At the optB88-vdW//r2SCAN+rVV10 level, a full inhibitor layer of benzenethiol (bound by PhSH → C6H5* + S* + ½ H2) on clean Mo(110) surface (supercell area 1.54 nm², surface density 2.0 molecules per nm²) (remark: r2SCAN+rVV10 missed its lab check on layers' densities and losses; the first product reacted further; this form may be reached only by further steps) shows a mean ΔE_rxn per molecule of -4.80 eV and a ΔE_rxn for re-adsorbing the most weakly bound molecule of -4.24 eV. At the ωB97M-V//r2SCAN+rVV10 level, a full inhibitor layer of 2,2,6,6-tetramethyl-3,5-heptanedione (enol) (bound by Hthd + OH* → C11H19O2* + H2O) on amorphous SiO2 with 4.1 OH per nm² (1.45 nm² cell, 1.4 molecules per nm²) (remark: r2SCAN+rVV10 missed its lab check on layers' densities and losses; one patch of a glass that a learned potential made; the full layer is unfavourable at 200 °C and 100 Pa; the slab has a lower form) shows a mean ΔE_rxn per molecule of -0.24 eV and a ΔE_rxn for re-adsorbing the most weakly bound molecule of -0.10 eV. According to optB88-vdW//r2SCAN+rVV10, a full inhibitor layer of benzenethiol (bound by PhSH + OH* → C6H5S* + H2O) on amorphous HfO2 surface with an OH density of 6.7 nm⁻² (supercell area 1.19 nm², surface density 4.2 molecules per nm²) (remark: r2SCAN+rVV10 missed its lab check on layers' densities and losses; one patch of a glass that a learned potential made; the full layer is unfavourable at 200 °C and 100 Pa) has a mean ΔE_rxn per molecule of -0.10 eV and a ΔE_rxn for re-adsorbing the most weakly bound molecule of 0.24 eV. At the rev-vdW-DF2//r2SCAN+rVV10 level, a full inhibitor layer of ethanol (bound by EtOH + OH* → C2H5O* + H2O) on Cu2O(100) with 5.6×10¹⁴ cm⁻² bridging OH (copper native oxide model) (supercell area 1.43 nm², surface density 5.6 molecules per nm²) (remark: r2SCAN+rVV10 missed its lab check on layers' densities and losses) shows a mean ΔE_rxn per molecule of -0.16 eV and a ΔE_rxn for re-adsorbing the most weakly bound molecule of -0.16 eV.